Ba2SrCaS4 in Cmmm by WC (remark: doubtful: it includes the strain energy of another functional's geometry) => energy of mixing from Sr3CaS4 and Ba3CaS4 in the Cmmm structure 36.21 meV/atom